Computed values

HfZrO4 (space group Pc), La on Hf's site next to Ti on Hf's site, polar orthorhombic phase, Hf and Zr in alternate (001) planes, charge 0, spin 1/2, about C1 symmetry, nucleus: La with 8 O at 2.21 to 3.00 Å, part of the defect, 4.7 Å from the atom with the most spin; PBEsol on HSE06 geometries (remark: a lower, rearranged state exists); Voronoi atomic spin population ρ: 0.008 electrons
4H-SiC (space group P63mc), Cl on C's site next to Sc on Si's site, 4H polytype, charge +1, spin 1/2, on the quasi-cubic site of C and the quasi-cubic site of Si, about Cs symmetry, nucleus: Si with 4 C at 1.88 to 1.90 Å, 3.31 Å from the atom with the most spin; r²SCAN on HSE06 geometries; Voronoi atomic spin population ρ: 0.020 electrons